DFT results

According to r2SCAN+rVV10, TaCl4F (#82) has a highest phonon frequency of 558 cm-1, a highest longitudinal phonon frequency at gamma of 546 cm-1, a mean phonon frequency of 203 cm-1, a Debye temperature of the mean phonon frequency of 388 K, a widest phonon gap of 75 cm-1 and a zero point energy of 37.7 meV/atom.

At the r2SCAN+rVV10 level, Am4OBr6 (P63mc) shows a highest phonon frequency of 366 cm-1, a highest longitudinal phonon frequency at gamma of 366 cm-1, a mean phonon frequency of 110 cm-1, a Debye temperature of the mean phonon frequency of 211 K, a widest phonon gap of 190 cm-1 and a zero point energy of 20.4 meV/atom.